Calculated properties

According to DFT (r2SCAN), CuF3 (P6_322, No. 182) has a √⟨u_c²⟩ of Cu at 298 K of 0.062 Å, a 298 K rms displacement ⟨u_⊥c²⟩^(1/2) of copper atoms of 0.067 Å, a √⟨u_c²⟩ of F at 298 K of 0.091 Å and a 298 K rms displacement ⟨u_⊥c²⟩^(1/2) of fluorine atoms of 0.089 Å.
According to DFT (r2SCAN), In2Ag2GeO6 (C2/m, No. 12) has an rms vibrational amplitude of Ge in the a direction at 298 K of 0.063 Å, an rms displacement u_rms of Ge along [010] at T = 298 K of 0.065 Å, a √⟨u_c²⟩ of Ge at 298 K of 0.082 Å, an rms vibrational amplitude of O in the a direction at 298 K of 0.080 Å, an rms displacement u_rms of O along [010] at T = 298 K of 0.081 Å and a √⟨u_c²⟩ of O at 298 K of 0.089 Å.
At the DFT (r2SCAN) level, ZnGa2Se3S (P1) shows an rms vibrational amplitude of Se in the a direction at 298 K of 0.097 Å, an rms displacement u_rms of Se along [010] at T = 298 K of 0.098 Å, a √⟨u_c²⟩ of Se at 298 K of 0.098 Å, an rms vibrational amplitude of S in the a direction at 298 K of 0.101 Å, an rms displacement u_rms of S along [010] at T = 298 K of 0.098 Å and a √⟨u_c²⟩ of S at 298 K of 0.094 Å.
According to DFT (r2SCAN), BaPt(PO4)2 (C2/m) has an rms vibrational amplitude of Ba in the a direction at 298 K of 0.111 Å, an rms displacement u_rms of Ba along [010] at T = 298 K of 0.117 Å, a √⟨u_c²⟩ of Ba at 298 K of 0.082 Å, an rms vibrational amplitude of Pt in the a direction at 298 K of 0.062 Å, an rms displacement u_rms of Pt along [010] at T = 298 K of 0.055 Å and a √⟨u_c²⟩ of Pt at 298 K of 0.067 Å.
At the DFT (r2SCAN) level, BaAl2GeS6 (P1) shows an rms vibrational amplitude of Ge in the a direction at 298 K of 0.093 Å, an rms displacement u_rms of Ge along [010] at T = 298 K of 0.096 Å, a √⟨u_c²⟩ of Ge at 298 K of 0.102 Å, an rms vibrational amplitude of S in the a direction at 298 K of 0.112 Å, an rms displacement u_rms of S along [010] at T = 298 K of 0.109 Å and a √⟨u_c²⟩ of S at 298 K of 0.109 Å.
At the DFT (r2SCAN) level, ZnSeF (C2, No. 5) shows an rms vibrational amplitude of Zn in the a direction at 298 K of 0.124 Å, an rms displacement u_rms of Zn along [010] at T = 298 K of 0.138 Å, a √⟨u_c²⟩ of Zn at 298 K of 0.137 Å, an rms vibrational amplitude of Se in the a direction at 298 K of 0.127 Å, an rms displacement u_rms of Se along [010] at T = 298 K of 0.127 Å and a √⟨u_c²⟩ of Se at 298 K of 0.147 Å.
At the r2SCAN+rVV10 level, Cd2HgSeS2 (Cmc2_1, No. 36) shows an rms vibrational amplitude of Hg in the a direction at 298 K of 0.169 Å, an rms displacement u_rms of Hg along [010] at T = 298 K of 0.191 Å, a √⟨u_c²⟩ of Hg at 298 K of 0.196 Å, an rms vibrational amplitude of Cd in the a direction at 298 K of 0.149 Å, an rms displacement u_rms of Cd along [010] at T = 298 K of 0.143 Å and a √⟨u_c²⟩ of Cd at 298 K of 0.146 Å.
According to r2SCAN+rVV10, GaInAg2Te2Se2 (C2, No. 5) has an rms vibrational amplitude of Se in the a direction at 298 K of 0.132 Å, an rms displacement u_rms of Se along [010] at T = 298 K of 0.148 Å and a √⟨u_c²⟩ of Se at 298 K of 0.135 Å.
According to DFT (r2SCAN), wurtz-kesterite FeAg2SiS4 has an rms vibrational amplitude of Ag in the a direction at 298 K of 0.151 Å, an rms displacement u_rms of Ag along [010] at T = 298 K of 0.179 Å, a √⟨u_c²⟩ of Ag at 298 K of 0.164 Å, an rms vibrational amplitude of Fe in the a direction at 298 K of 0.115 Å, an rms displacement u_rms of Fe along [010] at T = 298 K of 0.114 Å and a √⟨u_c²⟩ of Fe at 298 K of 0.121 Å.
According to DFT (r2SCAN), RuRh2MgO6 (R3, No. 146) has a √⟨u_c²⟩ of Mg at 298 K of 0.072 Å, a 298 K rms displacement ⟨u_⊥c²⟩^(1/2) of magnesium atoms of 0.070 Å, a √⟨u_c²⟩ of Rh at 298 K of 0.052 Å, a 298 K rms displacement ⟨u_⊥c²⟩^(1/2) of rhodium atoms of 0.052 Å, a √⟨u_c²⟩ of Ru at 298 K of 0.053 Å and a 298 K rms displacement ⟨u_⊥c²⟩^(1/2) of ruthenium atoms of 0.053 Å.
According to DFT (r2SCAN), MgCu2SiSeS3 (Cm, No. 8) has an rms vibrational amplitude of Si in the a direction at 298 K of 0.085 Å, an rms displacement u_rms of Si along [010] at T = 298 K of 0.086 Å, a √⟨u_c²⟩ of Si at 298 K of 0.084 Å, an rms vibrational amplitude of Se in the a direction at 298 K of 0.093 Å, an rms displacement u_rms of Se along [010] at T = 298 K of 0.098 Å and a √⟨u_c²⟩ of Se at 298 K of 0.103 Å.
According to r2SCAN+rVV10, Ag2TeSe2S (Cc, No. 9) has an rms vibrational amplitude of Se in the a direction at 298 K of 0.130 Å, an rms displacement u_rms of Se along [010] at T = 298 K of 0.128 Å, a √⟨u_c²⟩ of Se at 298 K of 0.146 Å, an rms vibrational amplitude of S in the a direction at 298 K of 0.147 Å, an rms displacement u_rms of S along [010] at T = 298 K of 0.127 Å and a √⟨u_c²⟩ of S at 298 K of 0.170 Å.
At the r2SCAN+rVV10 level, Al4CdSb4S (R3m, No. 160) shows a √⟨u_c²⟩ of S at 298 K of 0.102 Å and a 298 K rms displacement ⟨u_⊥c²⟩^(1/2) of sulfur atoms of 0.114 Å.
According to DFT (r2SCAN), Zn3Mg2SeS4 (I-4m2, No. 119) has a √⟨u_c²⟩ of S at 298 K of 0.100 Å and a 298 K rms displacement ⟨u_⊥c²⟩^(1/2) of sulfur atoms of 0.096 Å.
According to DFT (r2SCAN), SrAg2GeSe2S2 (C2) has an rms vibrational amplitude of Ge in the a direction at 298 K of 0.103 Å, an rms displacement u_rms of Ge along [010] at T = 298 K of 0.097 Å, a √⟨u_c²⟩ of Ge at 298 K of 0.108 Å, an rms vibrational amplitude of Se in the a direction at 298 K of 0.131 Å, an rms displacement u_rms of Se along [010] at T = 298 K of 0.114 Å and a √⟨u_c²⟩ of Se at 298 K of 0.118 Å.
According to r2SCAN+rVV10, IOF3 (P2_12_12_1, No. 19) has an rms vibrational amplitude of I in the a direction at 298 K of 0.110 Å, an rms displacement u_rms of I along [010] at T = 298 K of 0.108 Å, a √⟨u_c²⟩ of I at 298 K of 0.116 Å, an rms vibrational amplitude of O in the a direction at 298 K of 0.124 Å, an rms displacement u_rms of O along [010] at T = 298 K of 0.119 Å and a √⟨u_c²⟩ of O at 298 K of 0.167 Å.
At the r2SCAN+U level, Fe2AcSr3O8 (Amm2, No. 38) shows an rms vibrational amplitude of Sr in the a direction at 298 K of 0.081 Å, an rms displacement u_rms of Sr along [010] at T = 298 K of 0.081 Å, a √⟨u_c²⟩ of Sr at 298 K of 0.068 Å, an rms vibrational amplitude of Fe in the a direction at 298 K of 0.056 Å, an rms displacement u_rms of Fe along [010] at T = 298 K of 0.057 Å and a √⟨u_c²⟩ of Fe at 298 K of 0.072 Å.
At the r2SCAN+rVV10 level, SnAu2BaSe3S (P1, No. 1) shows an rms vibrational amplitude of S in the a direction at 298 K of 0.147 Å, an rms displacement u_rms of S along [010] at T = 298 K of 0.124 Å and a √⟨u_c²⟩ of S at 298 K of 0.156 Å.
According to r2SCAN+rVV10, GaInBa2Se5 (Cmc2_1, No. 36) has an rms vibrational amplitude of Ga in the a direction at 298 K of 0.107 Å, an rms displacement u_rms of Ga along [010] at T = 298 K of 0.118 Å, a √⟨u_c²⟩ of Ga at 298 K of 0.115 Å, an rms vibrational amplitude of Se in the a direction at 298 K of 0.108 Å, an rms displacement u_rms of Se along [010] at T = 298 K of 0.135 Å and a √⟨u_c²⟩ of Se at 298 K of 0.112 Å.
According to DFT (r2SCAN), MnCuTeS (R3m, No. 160) has a √⟨u_c²⟩ of S at 298 K of 0.125 Å and a 298 K rms displacement ⟨u_⊥c²⟩^(1/2) of sulfur atoms of 0.118 Å.
According to DFT (r2SCAN), Zn2MoO7Te (P2_1, No. 4) has an rms vibrational amplitude of Te in the a direction at 298 K of 0.091 Å, an rms displacement u_rms of Te along [010] at T = 298 K of 0.089 Å, a √⟨u_c²⟩ of Te at 298 K of 0.090 Å, an rms vibrational amplitude of O in the a direction at 298 K of 0.120 Å, an rms displacement u_rms of O along [010] at T = 298 K of 0.124 Å and a √⟨u_c²⟩ of O at 298 K of 0.120 Å.
At the r2SCAN+U level, WScMg2O6 (P1, No. 1) shows an rms vibrational amplitude of W in the a direction at 298 K of 0.054 Å, an rms displacement u_rms of W along [010] at T = 298 K of 0.054 Å, a √⟨u_c²⟩ of W at 298 K of 0.054 Å, an rms vibrational amplitude of O in the a direction at 298 K of 0.071 Å, an rms displacement u_rms of O along [010] at T = 298 K of 0.072 Å and a √⟨u_c²⟩ of O at 298 K of 0.074 Å.
According to DFT (r2SCAN), BeAg2SiSe4 (I-4, No. 82) has a √⟨u_c²⟩ of Se at 298 K of 0.122 Å and a 298 K rms displacement ⟨u_⊥c²⟩^(1/2) of selenium atoms of 0.107 Å.